Calculated properties

PBE run on orthorhombic CuS(001), 21.9 Å thick film finished: workfunction = 3.8 eV